According to r2SCAN + T-matrix and Boltzmann transport, Cl$_{\mathrm{N}}$ in c-BN (q = +1, 1 unpaired spin, defect density 1e20 cm⁻³, without phonon-carrier scattering) (remark: this method missed its lab check on dopants that give free carriers; the defect's scattering is probably a little low; leaves out scattering by the defect's spin or reorientation) has a thermal conductivity (lattice part, 200 K) of 798 W/m·K, a thermal conductivity (lattice part, 400 K) of 311 W/m·K and a thermal conductivity (lattice part, 600 K) of 246 W/m·K.